Computed values

bare Ta(110) versus amorphous HfO2 with 6.7 OH per nm², initial uptake of tetrakis(dimethylamido)hafnium with no inhibitor, precursor at 10 Pa / transition-state theory on rev-vdW-DF2//r2SCAN+rVV10 (no better than guessing on published processes) (remark: this method missed its lab check on sticking probabilities; first steps on ideal surfaces, not a film's selectivity; one patch of a glass that a learned potential made; this approach missed its lab check on selectivity; uptake on Ta(110) may be too high) / log10 of the uptake rate on Ta(110) over that on HfO2 (150 °C) 0.0 / log10 of the uptake rate on Ta(110) over that on HfO2 (250 °C) 0.0 / log10 of the uptake rate on Ta(110) over that on HfO2 (350 °C) 0.2